First-principles data

trigonal Bi₂CoO₆ (P3̄1m), +2.4% [0001] uniaxial strain | DFT-PBEsol (remark: doubtful: two programs disagree under PBEsol) | mean density of states in a window of roughly ±0.2 eV centred on EF 0.468 states/eV per atom | spin polarisation near the Fermi level -64.18 % | largest on-site spin moment 2.419 μ_B | axial stress under uniaxial loading (tensile positive) 1.564 GPa
tetragonal BiIn₂Au₂Sb (P4̄m2), under biaxial strain of +3% in the (001) plane | DFT-HSE06 | mean density of states in a window of roughly ±0.2 eV centred on EF 0.316 states/eV per atom | avg. in-plane stress (+ = tension) 2.088 GPa
tetragonal CuZr₂Hf (P4/mmm), (001)-plane biaxial strain: +1.6%, cell clamped out of plane | DFT-PBEsol | mean density of states in a window of roughly ±0.2 eV centred on EF 0.875 states/eV per atom | average Fermi velocity 2.848 10⁵ m/s | E_strain 7.540 meV per atom | avg. in-plane stress (+ = tension) 3.817 GPa
rhombohedral MoNbVP₃ (R3), under biaxial strain of +1.6% in the (0001) plane | DFT (LDA) | mean density of states in a window of roughly ±0.2 eV centred on EF 0.472 states/eV per atom | E_strain 5.790 meV per atom | avg. in-plane stress (+ = tension) 4.306 GPa
tetragonal ZnCaSr₂ (P4mm) | DFT-r2SCAN | mean density of states in a window of roughly ±0.2 eV centred on EF 0.924 states/eV per atom | average Fermi velocity 3.485 10⁵ m/s | isotropically averaged Drude plasma energy 3.427 eV | free-carrier plasma energy in the ab plane 3.341 eV | unscreened plasma frequency along c 3.593 eV | directionally averaged resistivity–mean free path product 21.78 10⁻¹⁶ Ω m²
CsCl-type ruthenium aluminide, -4.5% [111] uniaxial strain | DFT-HSE06 | mean density of states in a window of roughly ±0.2 eV centred on EF 0.617 states/eV per atom | average Fermi velocity 6.718 10⁵ m/s | E_strain 34.53 meV per atom | axial stress under uniaxial loading (tensile positive) -19.28 GPa
tetragonal Ga₂Ag₄La (I4/mmm) | DFT-HSE06 | mean density of states in a window of roughly ±0.2 eV centred on EF 0.297 states/eV per atom
monoclinic Zn₅Se₃Te₂ (C2/m) | DFT-r2SCAN | mean density of states in a window of roughly ±0.2 eV centred on EF 0.158 states/eV per atom
orthorhombic ZnCoZr (Cmcm), +1.6% [001] uniaxial strain | DFT (LDA) | mean density of states in a window of roughly ±0.2 eV centred on EF 0.591 states/eV per atom | E_strain 1.788 meV per atom | axial stress under uniaxial loading (tensile positive) 2.492 GPa
monoclinic Nb₃Ta (P2/m), at the lattice parameters of TaMo₃ | DFT-HSE06 | mean density of states in a window of roughly ±0.2 eV centred on EF 1.113 states/eV per atom
rhombohedral Fe₃Pt (R3̄m) | SOGGA | mean density of states in a window of roughly ±0.2 eV centred on EF 0.937 states/eV per atom | average Fermi velocity 2.964 10⁵ m/s | spin polarisation near the Fermi level -54.16 % | largest on-site spin moment 2.716 μ_B [observed: Fe3Pt (Cu3Au type, Pm-3m): ordered moment = 2.7 μB (for Fe, 4.2 K, atomically ordered)]
hexagonal HfTe (P6̄m2), external pressure of 8 GPa | TM | mean density of states in a window of roughly ±0.2 eV centred on EF 0.103 states/eV per atom